compound, symmetry, case, method, remark, result
rhombohedral GaY3N4, No. 166, -, LDA, -, calculated minimum vertical band gap 1.238 eV
rhombohedral ordered GaAl0.5In0.5O3, No. 146, -, HSE06@PBE, -, calculated minimum vertical band gap 4.091 eV
Pd3Y2AlI2, I-4m2, -, MACE-MPA-0 (machine-learned potential), doubtful: it includes the strain energy of another functional's geometry, E_form -0.90 eV per atom
trigonal Al2InSb3, No. 156, pressurized to 4.5 GPa, GGA-PBEsol, -, directionally averaged hole effective mass (harmonic mean) 0.157 mₑ